At the r²SCAN level, a cobalt dopant on a copper site (site 3 of 3) in eta2-CuAl (C2/m) (substituted fraction x = 1/15) shows a substitution energy E$_{sub}$ of -0.45 eV. According to GGA-PBE, a titanium dopant on a niobium site in NbTa$_2$C$_3$ (C2/m) (substituted fraction x = 1/5) has a substitution energy E$_{sub}$ of -0.87 eV. At the GGA-PBEsol level, H substituting for N in TaNbN2 (P-6) (1 in 18) shows a substitution energy E$_{sub}$ of 3.40 eV. At the GGA-PBEsol level, Cl substituting for Se (site 3 of 4) in PtSSe (P3m1) (1 in 12) (remark: doubtful: it includes the strain energy of another functional's geometry) shows a substitution energy E$_{sub}$ of 0.22 eV. At the r²SCAN level, an antimony dopant on a selenium site (next to 3 W) in TaWSe$_2$Te$_2$ (P3m1) (substituted fraction x = 1/8) (remark: doubtful: it includes the strain energy of another functional's geometry) shows a substitution energy E$_{sub}$ of 1.85 eV. According to PET-OMat-S (machine-learned potential), Ge substituting for P in B3N2P (P3m1) (1 in 4) has a substitution energy E$_{sub}$ of 2.21 eV. According to r2SCAN+rVV10, a zirconium dopant on an yttrium site in AlSc$_2$YN$_4$ (P2/m) (substituted fraction x = 1/4) (remark: doubtful: it includes the strain energy of another functional's geometry) has a substitution energy E$_{sub}$ of -0.88 eV. According to r2SCAN+rVV10, Ga substituting for Si in YScSi2O7 (C2) (1 in 6) has a substitution energy E$_{sub}$ of 5.93 eV.